Computed values

Task: estimate the rev-vdW-DF2 result for an ordered monolayer of the thiol C12H23F3S (R-SH → RS* + ½ H2, R = 12,12,12-trifluorododecyl) on clean Al(111) single-crystal surface (Γ = 3.63 molecules nm⁻², 1/cell) (remark: not checked against measurements).
Answer: bare-substrate work function 4.27 eV